amorphous SiC:H with a hydrogen content of 42 at.% (simulation cell Si40C44H60), reaction Si-C + HBr → Si-Br + H-C of one molecule with one Si-C bond, barrier top at a typical 1.88 Å bond, attacked Si 4-fold coordinated by C, leaving C bound to 2 H and 2 Si at 107°, 108° and 111° to the bond by r²SCAN+rVV10 (remark: the glass is a bond-switching model; a higher saddle may lie on the way) -> imaginary wavenumber with the rest of the glass held still 139 cm-1, distance from the attacked Si to the leaving C 2.99 Å, distance from the attacked Si to the molecule's Br 2.60 Å, distance from the molecule's Br to the transferred H 2.35 Å, distance from the leaving C to the transferred H 1.09 Å
SiBCN glass (H atomic fraction 8%, model stoichiometry Si28B24N54C8H10), reaction B-N + HBr → B-Br + H-N of one molecule with one B-N bond, at one 1.47 Å bond picked for a low product, with the attacked B bonded to 3 N, and the leaving N to 3 B at angles of 96° and 118° to the bond, at the transition state by r²SCAN+rVV10 (remark: the glass is a bond-switching model; the attacked bond doesn't fully break) -> imaginary wavenumber with the rest of the glass held still 1273 cm-1, distance from the attacked B to the leaving N 1.54 Å, distance from the attacked B to the molecule's Br 2.44 Å, distance from the molecule's Br to the transferred H 1.73 Å, distance from the leaving N to the transferred H 1.48 Å
organosilicate glass (SiCOH) with CH3/Si = 1 (Si22C22O33H66 model), reaction Si-CH3 + H2S → Si-SH + CH4 of one molecule with one Si-CH3 bond, transition state for one representative 1.85 Å Si–C bond, attacked Si coordinated by 3 O and 1 C, leaving C by 3 H and 1 Si at 110°, 111° and 112° to that bond by r²SCAN+rVV10 (remark: the glass is a bond-switching model) -> imaginary wavenumber with the rest of the glass held still 362 cm-1, distance from the attacked Si to the leaving C 2.21 Å, distance from the attacked Si to the molecule's S 2.74 Å, distance from the molecule's S to the transferred H 1.95 Å, distance from the leaving C to the transferred H 1.22 Å
silicon-rich hydrogenated amorphous silicon nitride (SiN:H) with 13% H (modelled as Si52N56H16), reaction Si-Si + HCl → Si-Cl + H-Si of one molecule with one Si-Si bond, at one 2.28 Å bond picked as typical, with the attacked Si bonded to 2 N and 2 Si, and the leaving Si to 2 N and 2 Si at angles of 86°, 102° and 119° to the bond, at the transition state by r²SCAN+rVV10 (remark: the glass is a bond-switching model; other bonds change too; the highest of 2 saddles; the attacked bond doesn't fully break) -> imaginary wavenumber with the rest of the glass held still 730 cm-1, distance from the attacked Si to the leaving Si 2.24 Å, distance from the attacked Si to the molecule's Cl 3.35 Å, distance from the molecule's Cl to the transferred H 1.75 Å, distance from the leaving Si to the transferred H 1.85 Å
a-MgSiO3, reaction Si-O + HBr → Si-Br + H-O of one molecule with one Si-O bond, at one 1.64 Å bond picked for a low transition state, with the attacked Si bonded to 4 O, and the leaving O to 1 Si and 2 Mg at angles of 116° and 134° to the bond, at the transition state by r²SCAN+rVV10 (remark: a learned potential made the glass; other bonds change too; the highest of 2 saddles; a higher saddle may lie on the way) -> imaginary wavenumber with the rest of the glass held still 164 cm-1, distance from the attacked Si to the leaving O 1.64 Å, distance from the attacked Si to the molecule's Br 3.34 Å, distance from the molecule's Br to the transferred H 1.44 Å, distance from the leaving O to the transferred H 2.02 Å
SiO2 glass of ordinary density modelled by the bond-switching method, reaction Si-O + H2 → Si-H + H-O of one molecule with one Si-O bond, transition structure for scission of a representative 1.62 Å bond in a 127° Si–O–Si bridge, target Si bound to 4 O, departing O to 2 Si by r²SCAN+rVV10 (remark: the glass is a bond-switching model) -> imaginary wavenumber with the rest of the glass held still 853 cm-1, distance from the attacked Si to the leaving O 1.85 Å, distance from the attacked Si to the molecule's attacking H 1.67 Å, distance from the molecule's attacking H to the transferred H 1.20 Å, distance from the leaving O to the transferred H 1.10 Å
amorphous GeS2, reaction Ge-S + H2S → Ge-SH + H-S of one molecule with one Ge-S bond, at one 2.26 Å bond picked as typical, with the attacked Ge bonded to 4 S, and the leaving S to 2 Ge at an angle of 82° to the bond, at the transition state by r²SCAN+rVV10 (remark: a learned potential made the glass) -> imaginary wavenumber with the rest of the glass held still 129 cm-1, distance from the attacked Ge to the leaving S 2.91 Å, distance from the attacked Ge to the molecule's S 2.36 Å, distance from the molecule's S to the transferred H 1.39 Å, distance from the leaving S to the transferred H 2.11 Å
borophosphosilicate glass with three B and two P to 14 Si (modelled as Si28B6P4O75), reaction Si-O + HBr → Si-Br + H-O of one molecule with one Si-O bond, at one 1.63 Å bond picked as typical, with the attacked Si bonded to 4 O, and the leaving O to 2 Si at an angle of 141° to the bond, at the transition state by r²SCAN+rVV10 (remark: the glass is a bond-switching model) -> imaginary wavenumber with the rest of the glass held still 42 cm-1, distance from the attacked Si to the leaving O 1.84 Å, distance from the attacked Si to the molecule's Br 2.77 Å, distance from the molecule's Br to the transferred H 1.81 Å, distance from the leaving O to the transferred H 1.06 Å
a-Al2SiO5, reaction Al-O + H2 → Al-H + H-O of one molecule with one Al-O bond, at one 1.7 Å bond picked for a low transition state and for a low product, with the attacked Al bonded to 4 O, and the leaving O to 2 Al at an angle of 126° to the bond, at the transition state by r²SCAN+rVV10 (remark: a learned potential made the glass; other bonds change too; the attacked bond doesn't fully break) -> imaginary wavenumber with the rest of the glass held still 905 cm-1, distance from the attacked Al to the leaving O 1.77 Å, distance from the attacked Al to the molecule's attacking H 2.50 Å, distance from the molecule's attacking H to the transferred H 1.10 Å, distance from the leaving O to the transferred H 1.19 Å
a-Nb2O5, reaction Nb-O + CH3OH → Nb-OCH3 + H-O of one molecule with one Nb-O bond, TS for attack on Nb at one typical site: 2.15 Å bond, Nb with 6 O neighbors, leaving O with 3 Nb neighbors, angles to the bond 118° and 131° by r²SCAN+rVV10 (remark: a learned potential made the glass; other bonds change too; the attacked bond doesn't fully break) -> imaginary wavenumber with the rest of the glass held still 227 cm-1, distance from the attacked Nb to the leaving O 2.42 Å, distance from the attacked Nb to the molecule's O 1.99 Å, distance from the molecule's O to the transferred H 1.64 Å, distance from the leaving O to the transferred H 0.99 Å